[r2SCAN+rVV10] adsorbate-free Mo(110), surface Mo atom (bonded to 10 Mo, and to F of the adsorbate; level with the adsorbate-free surface's top heavy atom; one of 7 alike) beside reacted ClF3 (split into Cl (on Mo) and 3 × F (on Mo)), θ = 0.89 nm⁻² (remark: other products may be lower): shortest Mo-Mo bond distance = 2.56 Å, largest bonded Mo–Mo distance = 3.22 Å, Mo–F(ads) bond length = 2.12 Å